Calculated properties

* O vacancy in amorphous In–Ga–Zn–O with a cation ratio In:Ga:Zn of 2:1:1, per-site values, averaged: HISS (remark: a learned potential made the glass; leaves out levels buried in the valence band, so may be too shallow; some of its traps are shallow in r2SCAN, and may ionise in a larger cell) filled Kohn-Sham defect level relative to the conduction band minimum (charge 0) -1.78 eV
* an isolated pair of neutral N and Ag atoms, lowest electronic state found, relative to the separate atoms: scalar-relativistic Hartree-Fock (remark: not checked against measurements) interaction energy (0.15 Å apart) 10785.4 eV, interaction energy (0.2 Å apart) 6315.0 eV, interaction energy (0.25 Å apart) 3942.8 eV, interaction energy (0.3 Å apart) 2574.7 eV, interaction energy (0.35 Å apart) 1758.3 eV, interaction energy (0.4 Å apart) 1251.5 eV
* reaction NiCl2(g) + 15/4 SiH3Cl(g) → NiSi2(s) + 1/2 SiCl4(g) + 5/4 SiHCl3(g) + 5 H2(g): ωB97M-V with measured sublimation enthalpies and rev-vdW-DF2's formation energy of the solid (remark: this method missed its lab check) reaction enthalpy at 298 K -4.39 eV
* single gas-phase pair of neutral Si and V atoms, lowest electronic state found, relative to the separated-atom limit: scalar-relativistic r2SCAN (remark: not checked against measurements) interaction energy (0.15 Å apart) 11082.0 eV, interaction energy (0.2 Å apart) 6337.8 eV, interaction energy (0.25 Å apart) 4024.7 eV, interaction energy (0.3 Å apart) 2738.2 eV, interaction energy (0.35 Å apart) 1863.6 eV, interaction energy (0.4 Å apart) 1302.4 eV
* wurtzite GaN with Lu on 50% of the cation sites, stress-free, one quasi-random Ga24Lu24N48 cell, single domain: r2SCAN+rVV10 (remark: not checked against measurements) elastic constant C11 230 GPa, elastic constant C12 135 GPa, elastic constant C13 124 GPa, elastic constant C33 167 GPa, elastic constant C44 73 GPa
* Be-doped rock-salt MgO (1 Be replacing Mg in 16 formula units), (111) film clamped to the lattice of VN, space group Cm, pseudocubic axes a ≤ b ≤ c: GGA-PBEsol (remark: not checked against measurements) lattice constant a 4.130 Å, lattice constant b 4.130 Å, lattice constant c 4.141 Å, volume per formula unit 17.64 Å³, largest deviation of a cell angle from 90° 1.7 degrees
* silicon dangling bond back-bonded to three silicon atoms near the interface of Al2O3 with Si(001), 0.5 Å into the Si from interface 2, the lower (001) face of Si against Al2O3, total charge +1, reaction: Si-H + H in a bond of the channel → bare Si + H2: r2SCAN + transition-state theory with a kT/h prefactor (remark: one path at one site in one model; the same calculation in HSE06 missed its lab check) log10 of the zero-point-corrected forward rate per second (at 125 °C) 3.3, log10 of the zero-point-corrected forward rate per second (at 400 °C) 7.5, log10 of the zero-point-corrected reverse rate per second (at 125 °C) 6.5, log10 of the zero-point-corrected reverse rate per second (at 400 °C) 9.4
* gas-phase transition state leading from RhCl(CO) and SiH4 to the oxidative-addition product RhH(SiH3)Cl(CO), triplet PES: ωB97X-D3(BJ) magnitude of the imaginary frequency 365 cm-1, total Hirshfeld charge on the first reactant's atoms 0.07 e, net spin population on the first reactant's atoms 1.61
* shorted FeCAP made of (001)-oriented Pca21 Hf0.5Zr0.5O2 and (100)-oriented, oxygen-terminated RuO2 electrodes, 8 cation planes thick, ordered alloy, rutile RuO2 strained to fit the film, abrupt single-domain model, polarization counted from cubic fluorite, polarized from bottom to top, with one O vacancy in the outermost layer at the top interface, one per 79 Å², neutral cell, planes counted from the interface that the polarization points away from: r2SCAN+rVV10 (remark: not checked against measurements; the film became distorted at an interface) mean cation Bader charge in cation plane 1 2.65 e, mean cation Bader charge in cation plane 2 2.67 e, mean cation Bader charge in cation plane 3 2.68 e, mean cation Bader charge in cation plane 4 2.67 e, mean cation Bader charge in cation plane 5 2.67 e, mean cation Bader charge in cation plane 6 2.67 e
* non-crystalline In–Ga–Zn oxide with [In]:[Ga]:[Zn] = 1:3:2, O atom (neighbours Ga at 1.84 Å (which has 4 O), Ga at 1.87 Å (3 O), Ga at 1.93 Å (5 O); 2.26 Å from the defect) at an O vacancy (charge +1; the missing O was bonded to 1 Ga and 3 Zn; nearest metals Zn at 1.4 Å, Ga at 1.6 Å, Ga at 3.2 Å, Zn at 3.2 Å and Ga at 3.6 Å): LAK on r2SCAN geometries (remark: a learned potential made the glass; this form is never the stable one in HSE06) net s spin on the atom (in its PAW sphere) 0.005 electrons, net p spin on the atom (in its PAW sphere) 0.063 electrons
* surface-bound CO on (001)-oriented, Mo/N-terminated beta-phase Mo2N: RPBE//rev-vdW-DF2 (remark: the same calculation in rev-vdW-DF2 missed its lab check) adsorption energy (negative if bound) -1.38 eV, formation energy (against CH4(g), H2O(g) and H2(g)) 1.34 eV
* tetragonal TaP [I41md, #109], free-standing [110] NW (diameter 0.92 nm), Ta10P10 per period, 20 atoms in total: PBEsol on rescaled r2SCAN geometries density of states at the Fermi level 0.498 states/(eV atom)
* amorphous SiO2 surface with an OH density of 4.1 nm⁻², reaction O-H* + Hf(OiPr)4 → O-Hf(OiPr)3* + iPrOH (Hf(OiPr)4 = tetraisopropoxohafnium) at a full inhibitor layer of bis(dimethylamino)dimethylsilane (bound by SiMe2(NMe2)2 + H* → SiC4H12N* + C2H7N; 2.1 per nm²), less one molecule per cell,, 1.45 nm² periodic slab, gas held at 10 Pa: transition-state theory on optB88-vdW//r2SCAN+rVV10 (remark: not checked against measurements; an unconfirmed saddle; crowded by its periodic images; one patch of a glass that a learned potential made; the reference layer relaxed to a lower form; the separated products may be too high; the slab has a lower form; with estimated vibrations) log10 of the net rate per site in s⁻¹, ignoring competing reactions (150 °C) 4.1, log10 of the net rate per site in s⁻¹, ignoring competing reactions (250 °C) 4.1, log10 of the net rate per site in s⁻¹, ignoring competing reactions (350 °C) 4.0
* hexagonal SnAuLi [P63/mmc, #194], after r2SCAN structural relaxation: PBEsol + Boltzmann transport with a constant mean free path (remark: the same calculation in r2SCAN missed its lab check) ordinary weak-field Hall coefficient at 295 K (negative if electron-like) (field along a) 1.04 ×10⁻¹⁰ m³/C, ordinary weak-field Hall coefficient at 295 K (negative if electron-like) (field along c) 3.11 ×10⁻¹⁰ m³/C, ordinary weak-field Hall coefficient at 295 K (negative if electron-like) (averaged over directions) 1.73 ×10⁻¹⁰ m³/C
* surface-bound SiH3I on IrSi (011) in the b < a < c axis setting, Si-terminated: r2SCAN+rVV10//rev-vdW-DF2 (remark: the same calculation in rev-vdW-DF2 missed its lab check; some starts fell apart, so it may be short-lived) adsorption energy (negative if bound) -0.67 eV, formation energy (against SiH4(g), HI(g) and H2(g)) -1.37 eV
* gas-phase ion-pair formation e⁻ + InCl(NEtMe) → In(NEtMe)⁺ + Cl⁻ + e⁻: r2SCAN-D4//ωB97X-D3(BJ) (remark: not checked against measurements) thermochemical threshold energy at 0 K 5.79 eV
* baddeleyite (ZrO2), substitutional silver impurity at the zirconium site, most stable geometry for each charge state: HSE (remark: not checked against measurements) relaxation volume (charge -2, Fermi level at the valence band top) 6.1 Å³, relaxation volume (charge -2, Fermi level at the conduction band bottom) 7.2 Å³
* bare, unpassivated (001) surface of the C54 polymorph of TiSi2, O atom (bonded to C; O-C 1.14 Å) of intact adsorbed W(CO)6, adsorbed at a surface density of 0.64 × 10¹⁴ per cm²: PBEsol ΔSCF on r2SCAN+rVV10 geometries (remark: its lab check passed, but had no case like this; the thin slab distorts; the surface is metastable, as it has a lower form; at best metastable, as a reacted form is lower; a charge-transfer final state, so the main line may lie higher) core-level O 1s binding energy (from the Fermi level, calibrated to one measured line) 533.11 eV
* the gas-phase dissociative ionization e⁻ + TaCl4(NC4H8) → TaCl3(NC4H8)⁺ + Cl + 2 e⁻, ligand: pyrrolidino: PBE0-D3(BJ)//ωB97X-D3(BJ) (remark: not checked against measurements) thermochemical threshold energy at 0 K 10.11 eV
* AlHI2 on the mixed aluminum/scandium-terminated Al3Sc (111) surface: RPBE//rev-vdW-DF2 (remark: the same calculation in rev-vdW-DF2 missed its lab check on binding energies; some starts fell apart, so it may be short-lived) harmonic free energy of adsorption at 10 Pa (200 °C) 0.07 eV, harmonic free energy of adsorption at 10 Pa (300 °C) 0.33 eV, harmonic free energy of adsorption at 10 Pa (400 °C) 0.58 eV
* gas-phase dissociation SnCl2(OMe2) → SnCl(OMe2) + Cl: B2GP-PLYP-D3(BJ)//ωB97X-D3(BJ) (remark: not checked against measurements) bond dissociation energy at 0 K 4.10 eV
* cubic BN, hydrogen in an interstitial position, most stable geometry for each charge state: r²SCAN (remark: not checked against measurements) relaxation volume (charge -1, Fermi level at the valence band top) 4.7 Å³, relaxation volume (charge -1, Fermi level at the conduction band bottom) 4.1 Å³, slope of the formation energy with tensile biaxial strain in the (001) plane (charge -1, Fermi level at the valence band top) -179 meV/%, slope of the formation energy with tensile strain under uniaxial stress along [110] (charge -1, Fermi level at the valence band top, minimum over orientations) -101 meV/%, slope of the formation energy with tensile strain under uniaxial stress along [110] (charge -1, Fermi level at the valence band top, maximum over orientations) -79 meV/%
* one additional O atom incorporated in an amorphous WSi2 matrix, in one cell, at the most stable site, with nearby atoms Si 1.68, Si 1.71, W 2.28 Å away, without zero-point energy: r²SCAN (remark: not checked against measurements; the glass itself settled at a site, which makes this unsure; a learned potential made the glass) solution energy at the most stable site (per atom, from triplet O2 gas) -2.78 eV
* single gas-phase pair of neutral Zr and I atoms, lowest electronic state found, positive when I carries the partial positive charge: scalar-relativistic r2SCAN dipole moment (0.8 Å apart) 0.73 D, dipole moment (0.9 Å apart) 1.26 D, dipole moment (1 Å apart) 1.62 D, dipole moment (1.1 Å apart) 1.50 D, dipole moment (1.2 Å apart) 0.91 D, dipole moment (1.3 Å apart) 1.23 D